Calculated properties

Calculations on K3NaCr2Cl9 (P-3m1) with r2SCAN+U+rVV10 yield a mean atoms-in-molecules (AIM) charge on K of 0.89 e, a mean atoms-in-molecules (AIM) charge on Na of 0.87 e, a mean atoms-in-molecules (AIM) charge on Cr of 1.55 e and a mean atoms-in-molecules (AIM) charge on Cl of -0.74 e.
Calculations on MgCu3Zn9 (C2/m) with r²SCAN yield a mean atoms-in-molecules (AIM) charge on Mg of 1.61 e, a mean atoms-in-molecules (AIM) charge on Cu of -0.32 e and a mean atoms-in-molecules (AIM) charge on Zn of -0.07 e.
With r²SCAN, we obtain for GdCuO3 (R-3c) a mean atoms-in-molecules (AIM) charge on Gd of 2.18 e, a mean atoms-in-molecules (AIM) charge on Cu of 1.42 e and a mean atoms-in-molecules (AIM) charge on O of -1.20 e.
Calculations on LiGa2NbO6 (C2/c) with r²SCAN yield a mean atoms-in-molecules (AIM) charge on Li of 0.91 e, a mean atoms-in-molecules (AIM) charge on Ga of 1.96 e, a mean atoms-in-molecules (AIM) charge on Nb of 2.90 e and a mean atoms-in-molecules (AIM) charge on O of -1.29 e.
Calculations on Sc3Cu4Ga4 (Immm) with r²SCAN yield a mean atoms-in-molecules (AIM) charge on Sc of 1.56 e, a mean atoms-in-molecules (AIM) charge on Cu of -0.49 e and a mean atoms-in-molecules (AIM) charge on Ga of -0.68 e.
Calculations on YMg4Pd5 (P4/mmm) with r²SCAN yield a mean atoms-in-molecules (AIM) charge on Y of 1.59 e, a mean atoms-in-molecules (AIM) charge on Mg of 1.58 e and a mean atoms-in-molecules (AIM) charge on Pd of -1.58 e.
Calculations on CrTa3Se6 (P6322) with r²SCAN yield a mean atoms-in-molecules (AIM) charge on Cr of 1.17 e, a mean atoms-in-molecules (AIM) charge on Ta of 1.48 e and a mean atoms-in-molecules (AIM) charge on Se of -0.93 e.
Calculations on Ba2RhPtGe (P4/nmm) with r²SCAN yield a mean atoms-in-molecules (AIM) charge on Ba of 1.21 e, a mean atoms-in-molecules (AIM) charge on Rh of -0.60 e, a mean atoms-in-molecules (AIM) charge on Pt of -1.49 e and a mean atoms-in-molecules (AIM) charge on Ge of -0.35 e.
Calculations on Pd2AuAl2 (P4/mbm) with r²SCAN yield a mean atoms-in-molecules (AIM) charge on Pd of -1.50 e, a mean atoms-in-molecules (AIM) charge on Au of -0.72 e and a mean atoms-in-molecules (AIM) charge on Al of 1.86 e.
Calculations on K4OsO4 (C2/m) with r²SCAN yield a mean atoms-in-molecules (AIM) charge on K of 0.82 e, a mean atoms-in-molecules (AIM) charge on Os of 1.54 e and a mean atoms-in-molecules (AIM) charge on O of -1.21 e.
With r2SCAN+rVV10, we obtain for NbOsTe4 (Pmn21) a mean atoms-in-molecules (AIM) charge on Os of -0.34 e, a mean atoms-in-molecules (AIM) charge on Nb of 1.29 e and a mean atoms-in-molecules (AIM) charge on Te of -0.24 e.
With r²SCAN, we obtain for Er2NiSn6 (Cmmm) a mean atoms-in-molecules (AIM) charge on Er of 1.46 e, a mean atoms-in-molecules (AIM) charge on Ni of -0.53 e and a mean atoms-in-molecules (AIM) charge on Sn of -0.40 e.
Calculations on Ba9Ca3Mo4N16 (P21) with r²SCAN yield a mean atoms-in-molecules (AIM) charge on Ba of 1.42 e, a mean atoms-in-molecules (AIM) charge on Ca of 1.50 e, a mean atoms-in-molecules (AIM) charge on Mo of 2.06 e and a mean atoms-in-molecules (AIM) charge on N of -1.59 e.
Calculations on Ca3In12Sn (P4/mmm) with r²SCAN yield a mean atoms-in-molecules (AIM) charge on Ca of 1.30 e, a mean atoms-in-molecules (AIM) charge on In of -0.32 e and a mean atoms-in-molecules (AIM) charge on Sn of -0.12 e.
Calculations on LaRhSb (Pnma) with r²SCAN yield a mean atoms-in-molecules (AIM) charge on La of 1.48 e, a mean atoms-in-molecules (AIM) charge on Rh of -0.97 e and a mean atoms-in-molecules (AIM) charge on Sb of -0.51 e.
With r²SCAN, we obtain for Pd4Ag3Au4 (Immm) a mean atoms-in-molecules (AIM) charge on Pd of -0.02 e, a mean atoms-in-molecules (AIM) charge on Ag of 0.23 e and a mean atoms-in-molecules (AIM) charge on Au of -0.15 e.
Calculations on Ba2NiFe10Sn2O22 (P-3m1) with r2SCAN+U yield a mean atoms-in-molecules (AIM) charge on Ba of 1.63 e, a mean atoms-in-molecules (AIM) charge on Ni of 1.33 e, a mean atoms-in-molecules (AIM) charge on Fe of 1.88 e, a mean atoms-in-molecules (AIM) charge on Sn of 2.57 e and a mean atoms-in-molecules (AIM) charge on O of -1.30 e.
Calculations on V2MoCr (F-43m) with r²SCAN yield a mean atoms-in-molecules (AIM) charge on V of 0.47 e, a mean atoms-in-molecules (AIM) charge on Mo of -0.74 e and a mean atoms-in-molecules (AIM) charge on Cr of -0.20 e.
Calculations on KScMo2O8 (P-3m1) with r²SCAN yield a mean atoms-in-molecules (AIM) charge on K of 0.89 e, a mean atoms-in-molecules (AIM) charge on Sc of 2.20 e, a mean atoms-in-molecules (AIM) charge on Mo of 2.74 e and a mean atoms-in-molecules (AIM) charge on O of -1.07 e.
With r²SCAN, we obtain for Zr6AgTe2 (P-62m) a mean atoms-in-molecules (AIM) charge on Zr of 0.91 e, a mean atoms-in-molecules (AIM) charge on Ag of -1.99 e and a mean atoms-in-molecules (AIM) charge on Te of -1.74 e.
Calculations on NaTiO2 (C2/m) with r2SCAN+U yield a mean atoms-in-molecules (AIM) charge on Na of 0.86 e, a mean atoms-in-molecules (AIM) charge on Ti of 2.00 e and a mean atoms-in-molecules (AIM) charge on O of -1.43 e.
Calculations on In8Ga6Sn (R-3) with r²SCAN yield a mean atoms-in-molecules (AIM) charge on In of 0.11 e, a mean atoms-in-molecules (AIM) charge on Ga of -0.12 e and a mean atoms-in-molecules (AIM) charge on Sn of -0.19 e.
With r²SCAN, we obtain for VPt5Ge (P4/mmm) a mean atoms-in-molecules (AIM) charge on V of 1.46 e, a mean atoms-in-molecules (AIM) charge on Pt of -0.45 e and a mean atoms-in-molecules (AIM) charge on Ge of 0.77 e.
Calculations on BaIr4Ge6 (I-42m) with r²SCAN yield a mean atoms-in-molecules (AIM) charge on Ba of 1.24 e, a mean atoms-in-molecules (AIM) charge on Ir of -0.83 e and a mean atoms-in-molecules (AIM) charge on Ge of 0.35 e.
With r²SCAN, we obtain for ZrMoSi (I4/mmm) a mean atoms-in-molecules (AIM) charge on Zr of 1.41 e, a mean atoms-in-molecules (AIM) charge on Mo of 0.08 e and a mean atoms-in-molecules (AIM) charge on Si of -1.50 e.
With r²SCAN, we obtain for La8PdGe5 (I-4) a mean atoms-in-molecules (AIM) charge on La of 1.38 e, a mean atoms-in-molecules (AIM) charge on Pd of -1.66 e and a mean atoms-in-molecules (AIM) charge on Ge of -1.87 e.
With r²SCAN, we obtain for PtInF7 (P2_1/c) a mean atoms-in-molecules (AIM) charge on Pt of 2.10 e, a mean atoms-in-molecules (AIM) charge on In of 2.29 e and a mean atoms-in-molecules (AIM) charge on F of -0.63 e.
With r2SCAN+rVV10, we obtain for C14H16N2O6Zn (P21/c) a mean atoms-in-molecules (AIM) charge on N of -1.34 e, a mean atoms-in-molecules (AIM) charge on H of 0.22 e, a mean atoms-in-molecules (AIM) charge on Zn of 1.40 e, a mean atoms-in-molecules (AIM) charge on C of 0.39 e and a mean atoms-in-molecules (AIM) charge on O of -1.27 e.
With r2SCAN+rVV10, we obtain for Rb2BaCdAs2 (Pmc2_1) a mean atoms-in-molecules (AIM) charge on Rb of 0.70 e, a mean atoms-in-molecules (AIM) charge on Ba of 1.28 e, a mean atoms-in-molecules (AIM) charge on Cd of 0.28 e and a mean atoms-in-molecules (AIM) charge on As of -1.48 e.
With r²SCAN, we obtain for Pt7AlSn2 (I4/mmm) a mean atoms-in-molecules (AIM) charge on Pt of -0.63 e, a mean atoms-in-molecules (AIM) charge on Al of 2.20 e and a mean atoms-in-molecules (AIM) charge on Sn of 1.10 e.
With r²SCAN, we obtain for Sr2SnSi (Amm2) a mean atoms-in-molecules (AIM) charge on Sr of 1.32 e, a mean atoms-in-molecules (AIM) charge on Sn of -1.23 e and a mean atoms-in-molecules (AIM) charge on Si of -1.41 e.
Calculations on ZnAu2O4 (I4_1/amd) with r²SCAN yield a mean atoms-in-molecules (AIM) charge on Zn of 1.41 e, a mean atoms-in-molecules (AIM) charge on Au of 1.20 e and a mean atoms-in-molecules (AIM) charge on O of -0.95 e.